Y₅In₂O₂ (No. 74), (0 0 1)-oriented surface by r2SCAN → vacuum work function 3.17 eV